First-principles data

[r²SCAN] orthorhombic MoYSi (Pnma): average interband contribution to Im(ε) in the 800–2500 nm range = 26
[r²SCAN] Ba2IrAgC (P4/mmm), 193Ir Mössbauer spectrum: Ir IS vs. Ir metal = 1.86 mm/s
[r2SCAN+rVV10] rhombohedral BiY3S6 (R-3): effective hole mass parallel to the ab plane = 1.3 m0, m*_h,∥c = 0.76 m0
[r²SCAN] Ca2Ir4GaSi3 (P-4m2): minimum Ir–Si interatomic distance = 2.39 Å, minimum Ir–Ga interatomic distance = 2.47 Å, minimum Ca–Ir interatomic distance = 3.14 Å